First-principles data

A two-dimensional (2D) nanosheet of BiIn₂SbTe₆ [Cm] (1-layer) was studied in rev-vdW-DF2 (remark: doubtful), where its E_vac − E_CBM equals 5.09 eV.
ZnSiN₂(11-20) surface [P3m1] (4.6 Å thick film) was studied in MACE-MPA-0+D3(BJ) (machine-learned potential), where its surface energy σ equals 1.67 J m-2.
PdSe₂ [Pa-3] was studied in DFT (PBE), where its density of states within about 0.4 eV of the Fermi energy equals 0.555 states/eV per atom.
Vanadium at the tantalum position in Ta₂NbN₃ [R32] (1 out of 8) was studied in r2SCAN+SOC, where its computed E_gap (HOMO-LUMO) equals 0.000 eV.